Calculated properties

r2SCAN ΔSCF on r2SCAN+rVV10 geometries gives a C atom (in C2H6N; bonded to 3 H and N; one of 2 alike) of the adsorbed product of the step Ti(NMe2)4 → Ti(NMe2)3* + NMe2* on Mo(110)-(2×1)-O (θ = 1/2, 3-fold hollow sites) (areal coverage of 0.89 per square nanometer) (remark: not checked against measurements; the product may have lower forms) a core-level C 1s binding-energy shift (relative to C bonded to 3 H and N in gaseous Ti(NMe2)4, a mean over 8 such atoms, after adding the adsorbate-free surface's work function) of -0.50 eV, an initial-state part of the C 1s shift (relative to C bonded to 3 H and N in gaseous Ti(NMe2)4, a mean over 8 such atoms, after adding the adsorbate-free surface's work function) of 1.64 eV and a final-state (screening) part of the C 1s shift (relative to C bonded to 3 H and N in gaseous Ti(NMe2)4, a mean over 8 such atoms, after adding the adsorbate-free surface's work function) of -2.14 eV.
PBEsol on HSE06 geometries gives a silver substitutional on silicon ($\mathrm{Ag_{Si}}$) in zinc-blende SiGe (an ordered alloy, charge -2, spin 1/2, about C1 symmetry, nucleus: Si with 4 Ge at 2.39 to 2.41 Å, 2.39 Å from the atom with the most spin) (remark: the isotropic part lacks core polarization) a Fermi-contact hyperfine coupling a for silicon-29 of -8.12 MHz and an axial component b of the ²⁹Si hyperfine tensor (A∥ = a + 2b) of -2.74 MHz.
DFT (LDA) gives an anatase TiO$_2$ supercell of 16 formula units with 1 Ti replaced by Be and 1 O vacancy (energetically preferred among sampled configurations, mechanically free, P1 structure, axes a ≤ b of the anatase parent cell) (remark: the same calculation in r2SCAN+rVV10 missed its lab check; the cell is polar, so this may be a frozen ferroelectric's response) a soft-mode fraction of the ionic dielectric constant along b of 0.28 and a fraction of the c-axis ionic permittivity due to the soft mode of 0.11.
PBEsol ΔSCF on r2SCAN geometries predicts that a complex of an interstitial hydrogen atom and a vacant gallium site ($\mathrm{H_{i}}$–$\mathrm{Va_{Ga}}$) in zinc-blende gallium phosphide (charge -2, atom: P with 3 Ga at 2.31 to 2.32 Å, 2.2 Å from the defect) (remark: such values missed their lab check, which had only other elements; one k-point can split like atoms by about 0.3 eV) has a P 2p core-electron binding energy shift (ΔCEBE) relative to the pristine lattice of -1.27 eV.
PBEsol (partly with r2SCAN force constants) + T-matrix and Boltzmann transport predicts that a boron substitutional on phosphorus ($\mathrm{B_{P}}$) in cubic aluminum phosphide (charge q = 0, 2S = 2, n$_{def}$ = 1×10²⁰ cm⁻³, T = 300 K, BTE-RTA) (remark: the same calculation in r2SCAN missed its lab check; leaves out scattering by the defect's spin or reorientation; rough, as its electronic state depends on the k-points) has a phonon frequency at 50% cumulative lattice thermal conductivity of 2.6 THz and a mean free path below which phonons carry 50% of the heat of 97 nm.
r2SCAN ΔSCF on r2SCAN+rVV10 geometries predicts that a surface Hf atom (bonded to 6 O; 0.9 Å below the adsorbate-free surface's top heavy atom) beside intact adsorbed trisilylamine on clean (001) face of HfO$_2$ in the monoclinic phase (areal coverage of 0.95 per square nanometer) (remark: its lab check passed, but had no case like this; the surface is metastable, as it has a lower form; its calibration, in a metal, may not carry over; at best metastable, as a reacted form is lower; a bond of the surface opens; less sure for a transition metal in a compound) has a Hf 4f7/2 BE (vs. E$_{vac}$ of the adsorbate-free surface, one-point calibration to experiment) of 22.21 eV.
TASK on r2SCAN+rVV10 geometries gives ferroelectric orthorhombic (Pca2_1) Hf$_{0.5}$Zr$_{0.5}$O$_2$(001) sandwiched between short-circuited Si-terminated CoSi$_2$(001) electrodes (8 cation planes thick, ordered alloy, fluorite-type CoSi2 strained to fit the film, abrupt single-domain model, polarization counted from cubic fluorite, with 1/2 O added and 1/2 H added for each outermost cation at its top interface, at the bottom electrode) (remark: the same calculation in r2SCAN+rVV10 missed its lab check; the electrode is strained by up to 5.1%; an electrode reconstructed; electrons in the film probably pin an interface's barrier; includes any change in the interface's bonding) a change in electron Schottky barrier height on polarization reversal (P away from minus toward the electrode) of -0.24 eV.
PW6B95-D3(BJ)//ωB97X-D3(BJ) predicts that the gas-phase formation of RuH(O)F$_3$ and GeH$_3$F from RuOF$_4$ and GeH$_4$ via ligand exchange (remark: not checked against measurements; a species has a lower, rearranged form) has a molar reaction enthalpy Δ$_r$H at T = 298 K of -89.5 kJ/mol.
rev-vdW-DF2 on r2SCAN+rVV10 geometries gives the reaction Si-H + HCl → Si-Cl + H2 of one molecule with one Si-H bond in hydrogenated amorphous silicon carbonitride (a-SiCN:H, 21 at.% H, Si$_{46}$N$_{32}$C$_{26}$H$_{28}$ cell) (one bond (1.5 Å) selected as representative, nearest neighbors of the attacked Si: H 1.50 Å, C 1.78 Å, C 1.82 Å, C 1.97 Å, leaving H bonded to 1 Si) (remark: not checked against measurements; the glass is a bond-switching model; this glass's gap and easiest reactions may be those of defects) a relative energy ΔE of the reactant complex (free gas + empty glass = 0) of -0.54 eV.
r2SCAN+rVV10 gives a parallel-plate capacitor of wurtzite-type Al$_{0.67}$Sc$_{0.33}$N(0001) with both Al(111) plates grounded (8 cation planes thick, ordered alloy with zigzag chains of the rarer cation, fcc Al strained to fit the film, abrupt single-domain model, polarized from bottom to top, with one N vacancy in the outermost layer at the top interface, one per 55 Å², neutral cell, planes counted from the interface that the polarization points away from) (remark: not checked against measurements; an electrode reconstructed) a local band energy relative to E$_F$ in cation plane 1, with the defect minus without of -0.01 eV, a local band energy relative to E$_F$ in cation plane 2, with the defect minus without of -0.03 eV, a local band energy relative to E$_F$ in cation plane 3, with the defect minus without of -0.06 eV, a local band energy relative to E$_F$ in cation plane 4, with the defect minus without of -0.10 eV, a local band energy relative to E$_F$ in cation plane 5, with the defect minus without of -0.15 eV and a local band energy relative to E$_F$ in cation plane 6, with the defect minus without of -0.17 eV.
optB88-vdW//rev-vdW-DF2 predicts that the reaction Mo((CH3)3CN)(N(CH3)2)2* → Mo((CH3)3CN)(N(CH3)2)* + N(CH3)2* on Mo/N-terminated β-Mo2N(001) (remark: the same calculation in rev-vdW-DF2 missed its lab check; the program warned about an electronic state; only an estimate, as no saddle converged) has an activation barrier relative to the adsorbed reactant of 0.45 eV.
DFT-HSE06 predicts that a technetium substitutional on aluminum ($\mathrm{Tc_{Al}}$) in α-aluminum oxide (No. 167) (charge 0, spin 1, about C1 symmetry, nucleus: Tc with 6 O at 2.00 to 2.06 Å, part of the defect and with the most spin) (remark: not checked against measurements) has a quadrupole coupling constant C$_Q$ of ⁹⁹Tc of -56.9 MHz and a quadrupole asymmetry parameter of 0.23.
r2SCAN+rVV10 predicts that the band of the torsion of OH bonded to Hf (the higher in wavenumber of 2 such; one mode per cell) at the reacting site before the step O-HfCl(OH)2* + H2O → O-Hf(OH)3* + HCl (earlier: HfCl4 binds at O-H and loses Cl as HCl, then H2O replaces the grafted group's Cl with OH, releasing HCl (twice)) on α-cristobalite SiO$_2$(101) surface with 4.9 single silanol groups per nm² (supercell cross-section 1.6 nm²) (remark: not checked against measurements; less sure, as it couples to atoms that were held) has an IR intensity per cell from the dynamic dipole normal to the surface of 13 km/mol.
PBEsol ΔSCF on HSE06 geometries gives an O atom (bonded to 2 Al at 1.84 to 2.14 Å, 1 Hf at 2.22 Å and 1 Zr at 2.32 Å; 2.2 Å from the defect's centre; 0.1 Å into the amorphous Al2O3 from the interface) at an O vacancy (charge +2; at the interface) in a stack of amorphous Al$_2$O$_3$ with an orthorhombic Hf$_{0.5}$Zr$_{0.5}$O$_2$(100) overlayer (remark: atoms' shifts narrowly missed their lab check; one small model of the interface; the alloy is an ordered stand-in) an O 1s binding energy shift with respect to the same atom without the defect of 0.60 eV, an initial-state term of ΔE$_B$(O 1s) relative to the same atom in the defect-free model of 0.73 eV and an O 1s ΔBE, final-state part (with defect minus without, same atom) of -0.13 eV.
rev-vdW-DF2 predicts that Cu(CH3C(O)CHC(CH2)O) adsorbed on Al/Cu-terminated θ-CuAl2(101) (remark: some starts fell apart, so it may be short-lived) has a shortest adsorbate-to-substrate Cu–Al bond distance of 2.34 Å, a shortest Cu_ads–Cu_surf distance of 2.59 Å, a shortest adsorbate-to-substrate C–Al bond distance of 2.22 Å, a shortest adsorbate-to-substrate O–Al bond distance of 1.84 Å, a r$_{max}$(C–C), adsorbate-internal bonds of 1.49 Å and a r(Cu–O) within the adsorbate of 2.05 Å.
harmonic transition-state theory on rev-vdW-DF2 predicts that the reaction Mo(cyclo[CCHCHCHCH])(Cp)* → Mo(Cp)* + cyclo[CCHCHCHCH]* on Si-terminated tetragonal MoSi2(112) (remark: this method missed its lab check on barriers; an adsorbate's ring lies on the surface, and has nearly left its metal) has a lg(k$_{fwd}$/s⁻¹) at 200 °C of 8.0, a lg(k$_{fwd}$/s⁻¹) at 300 °C of 9.1 and a lg(k$_{fwd}$/s⁻¹) at 400 °C of 9.8.
rev-vdW-DF2//r2SCAN+rVV10 predicts that the reaction NH2* → NH* + H* (decomposition of an adsorbed fragment; the group's H moves to a surface Si atom that is bonded to its site) at the two atoms of one dimer (Si-NH2 and bare Si) on otherwise H-covered 3C-SiC(001)-2×1 (1.52 nm² cell) (remark: not checked against measurements; other bonds change too; the reference surface relaxed to a lower form) has a reaction energy ΔE of 1.76 eV.
DFT (LDA) predicts that N-doped Pca2₁ HfO$_2$ with N substituting on 3.12% of the anion sublattice and compensating O vacancies on 1.56% of O sites ((111) film at +2% biaxial strain, Hf32O61N2 cell, lowest unconstrained path found for polarization reversal in 32 formula units) (remark: not checked against measurements) has a transition-state energy for polarization switching, relative to the initial polar state of 35.9 meV per formula unit.
LAK on r2SCAN geometries gives Ge (Fd-3m) with Ti on 3.12% of the Ge sites (1.4×10²¹ cm⁻³) (periodic array of neutral dopants, at the undoped r2SCAN lattice, no spin-orbit coupling, conduction band edge taken at L) (remark: not checked against measurements; other states lie between the host-like edges) a theoretical E$_{LUMO}$ − E$_{HOMO}$ of the doped cell over the sampled k-points of 0.766 eV.
ωB97M-V/SMD//B3LYP-D4 predicts that the aqueous oxidation of the Si-H bond of Si(SiH3)3-H (a cluster model of silicon) by H2O2 (2 further explicit waters, etchant at 1 mol/L, multistep oxidation) (remark: this method missed its lab check) has a ΔG(separated reactants → reactant complex) at 25 °C of 26.9 kJ/mol, a ΔG‡(TS1) vs. separated reactants (Si–O formation, 25 °C) of 123.5 kJ/mol, a free energy ΔG of the reaction intermediate referenced to infinitely separated reactants (adduct, 25 °C) of 116.7 kJ/mol, a ΔG(TS2) vs. separated reactants (H–O forming, Si–H and O–O breaking, 25 °C) of 142.2 kJ/mol and a free energy of the product complex with respect to the isolated reactants at 25 °C of -380.9 kJ/mol.
r2SCAN+rVV10 gives HfO$_2$ in the tetragonal P42/nmc phase with 3.12% strontium and 3.12% molybdenum substitution on the cation sublattice (unstressed, disorder represented by a single Hf$_{30}$SrMoO$_{64}$ quasirandom cell) (remark: the tetragonal cell is distorted, and is tetragonal only on average) an effective coordination number of Sr of 7.8, a mean bond distance of Sr to its bonded neighbours of 2.428 Å, an effective coordination number of Hf of 6.5, a mean bond distance of Hf to its bonded neighbours of 2.131 Å, an effective coordination number of Mo of 4.0 and a mean bond distance of Mo to its bonded neighbours of 1.799 Å.
TASK gives the amorphous Al$_2$O$_3$/bixbyite In$_2$O$_3$(001) interface with one nearby O atom replaced by C (0.4 Å from interface 1 on the amorphous Al$_2$O$_3$ side) (remark: one site in one model; the defect moves or rebonds away from this site; includes a wider rearrangement of the stack; the same calculation in HSE06 missed its lab check) a (+6/+4) charge-transition level measured from the valence-band top of bixbyite In$_2$O$_3$ of 0.87 eV.
LAK ΔSCF on r2SCAN geometries gives amorphous In-Ga oxide (In:Ga = 1:5) (defect-free, quenched sample 7) (remark: such values missed their lab check; a learned potential made the glass) a mean O 1s − In 3d core-level binding energy difference minus that of crystalline In$_2$O$_3$ of 0.10 eV and a change in the site-averaged binding-energy spacing ΔE$_B$(O 1s − Ga 2p) on going from crystalline β-Ga$_2$O$_3$ to the sample of -0.18 eV.
r2SCAN+rVV10 gives the reaction Al(NMe2)* + F* + Ga(NMe2)3(g) → Al(NMe2)2* + GaF(NMe2)2(g) at a top Al atom (originally bonded to 6 F) on α-AlF3(01-12) at its sixfold site (1.92 nm² cell) (remark: not checked against measurements; a state may be metastable) a reaction energy of ligand uptake of 0.66 eV.
DFT-r2SCAN predicts that interstitial K near the interface of HfO2/SiO2 on Si(001) (model 2) (3.2 Å into the amorphous SiO2 from interface 4, the lower (001) face of Si against SiO2, bonded to 5 O at charge +1) (remark: one site in one model; shallow levels aren't counted) has a stable charge state throughout the Si band gap of 1 e.
DFT-r2SCAN gives an O atom (bonded to 2 In and 2 Zn; 3.08 Å from the defect) at an O vacancy with one H 3.4 Å away (charge -1; as H on metal; the missing O was bonded to 2 Ga and 2 Zn; the metals nearest to the vacant site are Zn at 1.3 Å, Zn at 1.6 Å, Ga at 2.3 Å, In at 2.8 Å and Ga at 3.2 Å) in amorphous InGaZnO4 (cooled at 3 K/ps) (remark: not checked against measurements; a learned potential made the glass; it may ionize in a larger cell; metals trap two of the electrons, and in HSE06 such forms are almost never as stable as charge +1; without the cell's charged background, about 0.2 eV higher per unit of positive charge; with the core hole its sign may differ) an initial-state ΔBE(O 1s) vs. the O mean in the defect-free film of 0.04 eV and an O 1s binding energy shift in the initial-state approximation, relative to the same atom without the defect of -0.26 eV.
ωB97M-V//r2SCAN+rVV10 gives the ligand transfer F* + AlCl(CH3)2 → CH3* + AlFCl(CH3), which hands CH3 to the added Zn atom (originally bonded to 5 F) on (110) surface of ZnF$_2$ with one extra ZnF$_2$ unit (1.65 nm^2 surface supercell) (remark: r2SCAN+rVV10 missed its lab check on barriers; a higher saddle may lie on the way; a more strongly bound state lies off this path; a surface atom is also pulled from its site) a maximum energy climb along the path through desorption, from any state to a later one of 2.04 eV.
ωB97M-V/SMD//B3LYP-D4 gives the aqueous cleavage of the Si-O bond of Si(OH)3-OAl(OH)3⁻ (a cluster model of a silicate of Al) by OH⁻ (3 further explicit waters, etchant at 1 mol/L, associative path) (remark: this method missed its lab check; the change with temperature is unreliable; continuum solvation is poor at so high a charge; the metal has fewer neighbors than in many solids, so may react far more easily than its film; the metal may hold too few waters; forms with a further bridge, which can be much lower, were left out) a common logarithm of the transition-state theory (TST) rate per bond per second in 1 molar etchant at 80 °C of 0.6.
TASK gives an O vacancy near the interface of SiO$_2$ on strain-relaxed Si$_{0.25}$Ge$_{0.75}$(001) (distance to interface 1 = 0.0 Å, in a-SiO$_2$, Si coordination number 2) (remark: one site in one model; shallow levels aren't counted) a lowest-energy charge state over the entire Si$_{0.25}$Ge$_{0.75}$ bandgap of 0.00 e.
optB86b-vdW on r2SCAN geometries predicts that a gold substitutional on tantalum ($\mathrm{Au_{Ta}}$) in tantalum diboride (TaB$_2$) (No. 191) (remark: not checked against measurements) has a dissolution energy of Au with elemental bulk Au and Ta as reference states of 5.01 eV.
r2SCAN+rVV10 gives the band of the antisymmetric C-H stretch of CH3 bonded to two Rh (one mode per cell) at the reacting site after the step OMe* → O* + CH3* (earlier: OMe is adsorbed alone) on clean (111) surface of rhodium (supercell cross-section 1.0 nm²) (remark: the product may have lower forms) a d$_{avg}$ of the bonds involved in the stretching mode of 1.095 Å and a k$_∥$ (Cartesian, interatomic, along the bond) of 29.9 eV/Å².
DFT-HSE06 predicts that a complex of a zinc substitutional on aluminum and a lithium substitutional on aluminum ($\mathrm{Zn_{Al}}$–$\mathrm{Li_{Al}}$) in wurtzite aluminum nitride (charge 0, spin 3/2, about Cs symmetry, nucleus: Zn with 4 N at 1.98 to 2.04 Å, part of the defect, 3.78 Å from the atom with the most spin) has a ⁶⁷Zn electric quadrupole coupling e²qQ/h of 23.3 MHz, a quadrupole asymmetry parameter of 0.19, a Voronoi atomic spin population ρ of 0.039 electrons, a net s-electron spin within the atom's projector augmented-wave sphere of -0.007 electrons, a site-projected net spin of p character (PAW sphere) of 0.015 electrons and a d-orbital spin population in the atom's PAW sphere of 0.036 electrons.